Calculated properties

crystal & space group & case & theory & theoretical widest gap near the Fermi level [eV] & theoretical gap between filled and empty levels [eV] & net spin moment of the cell [μB] & largest spin moment on one atom [μB] \\
\hline
RbMgBO3 & P63/mmc & neutral Rb vacancy, 36-atom cell & HSEsol & 5.368 & 0.031 & 0.992 & 0.099 \\